Calculated properties

With DFT-r2SCAN, we obtain for Hf6C5 in C2/m a B0 of 209 GPa.
Calculations on Y2Zn5Si in Cmcm with DFT-r2SCAN yield a density ρ of 6.13 g/cm3, a formation energy ΔEcp relative to the most competing phases of -9 meV per atom, a cohesive energy of 3.05 eV/atom and a D(EF) of 0.37 per eV per atom.
With r2SCAN+rVV10 with HSE06 band edges, we obtain for Fm-3m Co(100) on P4mm BaTiO3(100) (remark: this method failed a lab check: a barrier's change between two metals on one substrate) an n-type barrier height of 0.369 eV and a p-type barrier height of 2.92 eV.
With HSE06+SOC, we obtain for the interface of AlP1−xSbx (x = 0.3125) with AlAs0.25P0.4375Sb0.3125, pseudomorphic on GaAs(001) a conduction band lineup (AlAs0.25P0.4375Sb0.3125 measured from AlP0.6875Sb0.3125) of 0.0408 eV, a valence band lineup (AlP0.6875Sb0.3125 measured from AlAs0.25P0.4375Sb0.3125) of -0.0948 eV, a calculated Eg(AlP0.6875Sb0.3125) of 1.42 eV and a calculated Eg(AlAs0.25P0.4375Sb0.3125) of 1.37 eV.
With r2SCAN+rVV10 with HSE06 band edges, we obtain for the CaMg2N2(0001)/rhombohedral Al2O3(0001) interface a valence band lineup (CaMg2N2 measured from Al2O3) of 4.41 eV and a conduction band lineup (CaMg2N2 measured from Al2O3) of -0.478 eV.
With r2SCAN+rVV10, we obtain for KDyS2(0001)/CaAgP(10-10) a work of interfacial separation of 0.985 J/m^2, a minimum distance across the interface d_min of 2.90 Å and a dipole-induced potential shift at the interface of -2.27 eV.
Calculations on NaLuS2(0001)/SnSe2(0001) with r2SCAN+rVV10 yield a work of interfacial separation of 0.404 J/m^2, a minimum distance across the interface d_min of 3.10 Å and a dipole-induced potential shift at the interface of -2.27 eV.
With r2SCAN with HSE06 band edges, we obtain for Ni2Ge on Si(001) an n-type barrier height of 0.530 eV and a p-type barrier height of 0.589 eV.